First-principles data

[r²SCAN] CrNiAl2 in P4/mmm: number of electrons in occupied 3d states per Cr atom = 5.3, mean energy of the filled chromium 3d states measured from the Fermi level = -2.30 eV, number of electrons in occupied 3d states per Ni atom = 8.9, mean energy of the filled nickel 3d states measured from the Fermi level = -2.31 eV, number of electrons in occupied 3p states per Al atom = 2.3, mean energy of the filled aluminum 3p states measured from the Fermi level = -4.10 eV
[r2SCAN+rVV10] Hg3I3Sb in Pm, no. 6: number of electrons in occupied 5p states per I atom = 5.5, mean energy of the filled iodine 5p states measured from the valence band edge = -1.95 eV
[r²SCAN] Al2La5Sn5 in C2/m, no. 12: number of electrons in occupied 5d states per La atom = 2.2, mean energy of the filled lanthanum 5d states measured from the Fermi level = -1.80 eV, number of electrons in occupied 4f states per La atom = 0.1, mean energy of the filled lanthanum 4f states measured from the Fermi level = -1.39 eV, number of electrons in occupied 3p states per Al atom = 2.1, mean energy of the filled aluminum 3p states measured from the Fermi level = -2.79 eV
[r²SCAN] Ag2O6TeZr in Fm-3m, no. 225: number of electrons in occupied 5p states per Te atom = 1.2, mean energy of the filled tellurium 5p states measured from the valence band edge = -6.00 eV, number of electrons in occupied 2p states per O atom = 5.0, mean energy of the filled oxygen 2p states measured from the valence band edge = -2.74 eV
[r²SCAN] PaNiAs in P-6m2: number of electrons in occupied 6d states per Pa atom = 3.3, mean energy of the filled protactinium 6d states measured from the Fermi level = -2.95 eV, number of electrons in occupied 5f states per Pa atom = 1.6, mean energy of the filled protactinium 5f states measured from the Fermi level = -1.37 eV, number of electrons in occupied 3d states per Ni atom = 8.7, mean energy of the filled nickel 3d states measured from the Fermi level = -2.56 eV
[r2SCAN+U+rVV10] C6H12CuN6O10 in P-1, no. 2: number of electrons in occupied 3d states per Cu atom = 9.2, mean energy of the filled copper 3d states measured from the valence band edge = -3.50 eV, number of electrons in occupied 2p states per C atom = 2.2, mean energy of the filled carbon 2p states measured from the valence band edge = -6.03 eV, number of electrons in occupied 2p states per O atom = 4.6, mean energy of the filled oxygen 2p states measured from the valence band edge = -3.50 eV
[r²SCAN] Ga2MoZr2 in P4/mbm, no. 127: number of electrons in occupied 4p states per Ga atom = 2.4, mean energy of the filled gallium 4p states measured from the Fermi level = -2.14 eV
[r²SCAN] InScSr in P4/nmm, no. 129: number of electrons in occupied 3d states per Sc atom = 1.7, mean energy of the filled scandium 3d states measured from the Fermi level = -1.00 eV, number of electrons in occupied 5s states per In atom = 1.4, mean energy of the filled indium 5s states measured from the Fermi level = -5.33 eV, number of electrons in occupied 5p states per In atom = 3.4, mean energy of the filled indium 5p states measured from the Fermi level = -1.08 eV
[r²SCAN] EuO8P2Sr2 in R-3m, no. 166: number of electrons in occupied 5d states per Eu atom = 0.7, mean energy of the filled europium 5d states measured from the valence band edge = -7.62 eV, number of electrons in occupied 4f states per Eu atom = 7.0, mean energy of the filled europium 4f states measured from the valence band edge = -0.11 eV, number of electrons in occupied 3p states per P atom = 1.0, mean energy of the filled phosphorus 3p states measured from the valence band edge = -9.66 eV
[r²SCAN] Cu2STe2Zr in C2/m, no. 12: number of electrons in occupied 3d states per Cu atom = 9.7, mean energy of the filled copper 3d states measured from the valence band edge = -3.02 eV, number of electrons in occupied 4d states per Zr atom = 2.9, mean energy of the filled zirconium 4d states measured from the valence band edge = -3.44 eV, number of electrons in occupied 5s states per Te atom = 1.8, mean energy of the filled tellurium 5s states measured from the valence band edge = -11.79 eV
[r²SCAN] NiSc in Cmcm, no. 63: number of electrons in occupied 3d states per Sc atom = 1.9, mean energy of the filled scandium 3d states measured from the Fermi level = -1.94 eV, number of electrons in occupied 3d states per Ni atom = 8.9, mean energy of the filled nickel 3d states measured from the Fermi level = -1.98 eV
[r2SCAN+rVV10] SrCaCe2As4 in P2/m: number of electrons in occupied 5d states per Ce atom = 2.3, number of electrons in occupied 4f states per Ce atom = 1.0, mean energy of the filled cerium 4f states measured from the valence band edge = -0.49 eV, number of electrons in occupied 4s states per As atom = 1.6, mean energy of the filled arsenic 4s states measured from the valence band edge = -9.28 eV, number of electrons in occupied 4p states per As atom = 4.1